First-principles data

compound & space group & method & real part of the dielectric function at 633 nm & ε″(633 nm) \\
\hline
Fe5Ga & #65 & r²SCAN & -3.2 & 17 \\
BaMg4Pd & #51 & r²SCAN & -9.0 & 12 \\
Ba2Pt2In & #71 & r²SCAN & -1.4 & 13 \\
Rh2ZnIn & #123 & r²SCAN & -0.15 & 19 \\